Simulation summary

HSE06 on r2SCAN geometries predicts that a Ga atom (neighbours O at 1.83, 1.86 and 1.86 Å; nearest metal Zn at 2.88 Å; 1.87 Å from the defect) with the most spin in its sphere at an O vacancy (charge +1; the missing O was bonded to 1 In, 1 Ga and 2 Zn; nearest metals Ga at 1.9 Å, Zn at 2.0 Å, Zn at 2.3 Å, In at 2.5 Å and Zn at 3.0 Å) in melt-quenched amorphous InGaZnO4 (quench rate 3 K/ps) (remark: a learned potential made the glass; this form is never the stable one in HSE06) has an atomic s spin population ρs in the PAW sphere of 0.073 electrons, an α minus β p-electron population in the atom's PAW sphere of 0.086 electrons and a d component of the site-projected spin magnetisation (PAW sphere) of 0.015 electrons.